## GdSbO4 (space group P2/c)
DFT (r2SCAN) results
remark: doubtful
harmonic mean of the directional hole effective masses: 1.937 m_0

## Na<sub>3</sub>ClBr<sub>2</sub> (space group #164)
WC results
harmonic mean of the directional hole effective masses: 1.127 m_0